At the B3LYP-D4/C-PCM with 12 explicit outer waters level, the aqueous [Fe(HP2O7)(OH)(H2O)3]⁻ ion (octahedral, sextet, ligand bound by 2 phosphoryl O, protonated at phosphoryl O; ligand, in any protonation state: pyrophosphate) shows a mean iron–phosphoryl oxygen bond length of 2.015 Å, a mean Fe–O(hydroxo) distance of 1.885 Å, a mean Fe–O(water) bond distance of 2.131 Å, a number of solute–H···OH₂ hydrogen bonds to the outer waters of 5 and a number of H-bonds accepted by the solute from the outer waters of 8.